Computed values

[r2SCAN] Ir6NiRu intermetallic (Cmmm, orthorhombic): V/N = 14 Å³ per atom
[r2SCAN] Ti3Ni4 intermetallic (R-3, rhombohedral), Pt_Ti center, 1/12 substitution: a-axis length = 11.15 Å, c lattice constant = 5.010 Å, doped-site bond distance d_avg, averaged over the 10 nearest neighbours = 2.673 Å, atomic volume change ΔΩ/Ω_0 = -0.594 %
[SCAN] Hf4AlC2Se (P-6m2, hexagonal): DOS within ~0.4 eV of E_F = 0.229 states/eV per atom
[HSE06] Ta4Co5Sb5 (tantalum cobalt antimonide) (I-4, tetragonal), Pd_Co center (7-fold site), 1/10 substitution: calculated largest E_g near the Fermi energy = 1.341 eV, calculated HOMO-LUMO energy gap ΔE_HL = 0.000 eV
[PBEsol] L12 PtNi3 (Pm-3m), Rh substituting for Ni, 1 in 24: DOS within ~0.4 eV of E_F = 1.506 states/eV per atom, near-E_F spin polarization = -46.84 %, net magnetic moment of the simulation cell (spin only) = 19.27 μB, maximum local spin moment = 0.760 μB
[r2SCAN0] barium disilicide (P4_332, cubic), Ti_Ba center, 1/8 substitution: net magnetic moment of the simulation cell (spin only) = 2 μB, maximum local spin moment = 1.633 μB
[PBEsol] Cs2ZrBr5I (I4mm, tetragonal), K_Cs center, 1/8 substitution: ΔE_sub = 0.5 eV
[PBEsol] Ti2In intermetallic (I4/mmm, tetragonal): a-axis length = 3.308 Å, c lattice constant = 9.819 Å
[r2SCAN] CsLiTeCl6 (P312, trigonal): bulk modulus K = 15 GPa
[r2SCAN] Ti2MoCu intermetallic (Fm-3m, cubic), V_Cu[0] center, 32 atoms/cell: average outward relaxation of the first-neighbor shell around the defect = -0.056 Å, greatest distance moved by any host atom = 0.056 Å
[HSE06] La8PtAu2 intermetallic (C2/m, monoclinic): DOS within ~0.4 eV of E_F = 0.766 states/eV per atom
[LDA] Ni2TlSe2 (nickel thallium selenide) (I4/mmm, tetragonal): DOS within ~0.4 eV of E_F = 0.963 states/eV per atom